interface of KTa0.5Nb0.5O3 with SrSnO3, strained to SrSnO3 (001) by a dielectric-dependent hybrid+SOC => hole barrier from the first layer into the second 0.642 eV, theoretical first layer's gap 3.181 eV, theoretical second layer's gap 4.281 eV
P4/nmm CaHI(001) on I23 Bi12SiO20(110) by r²SCAN+rVV10 => work of separation 0.19 J/m², shortest distance across 3.46 Å, interface dipole 0.04 eV
CdZnTe2 (001) with a HfGe2 overlayer by r²SCAN with HSE06 band edges (remark: this method failed a lab check: a barrier's change between two contacts on one III–V crystal; this method failed a lab check: a barrier's change between two nitrides or other such compounds on Si or Ge) => electron barrier 0.39 eV, hole barrier 1.09 eV
Fm-3m TbTe(100) on P21/c La2SiO5(010) by r²SCAN+rVV10 (remark: this method failed a lab check: work of separation) => work of separation 0.69 J/m²
orthorhombic ZrGeTe4 (010)/tetragonal AgYTe2 (100) by r²SCAN+rVV10 => work of separation 0.13 J/m², shortest distance across 3.59 Å, interface dipole -0.01 eV
crystalline TaWC2/HfO2 interface, with 4.5 O/nm² at the interface by r2SCAN (remark: a learned potential made the glass; this method failed its lab check) => effective work function 4.127 eV
NiAl (110) on La2SiO5 (100) (X1 oxyorthosilicate structure) by r²SCAN+rVV10 (remark: this method failed its lab check) => work of separation 0.90 J/m², work of adhesion (at most twice the metal's surface energy) 0.90 J/m², contact angle 123 degrees
cubic ScF3 (110)/cubic ZnSe (110) by r²SCAN+rVV10 => work of separation 0.82 J/m², shortest distance across 2.03 Å, interface dipole 1.37 eV
Ta(110) on TaN(10−10) (tungsten carbide structure) by r²SCAN+rVV10 => spacing 1.73 Å
ZrC on CdS(000-1) by r²SCAN with HSE06 band edges (remark: this method failed a lab check: a barrier's change between two contacts on one III–V crystal; this method failed a lab check: a barrier's change between two nitrides or other such compounds on Si or Ge) => electron barrier -0.14 eV, hole barrier 2.31 eV
Fd-3m HfMo2(100) on I4/mmm Na3PaF8(001) by r²SCAN+rVV10 with HSE06 band edges (remark: this method failed a lab check: a barrier's change between two metals on one substrate) => electron barrier 0.20 eV, hole barrier 6.11 eV
PtRu/HfSiO4 interface by r2SCAN (remark: a learned potential made the glass; this method failed a lab check: effective work function on HfO₂) => effective work function 5.153 eV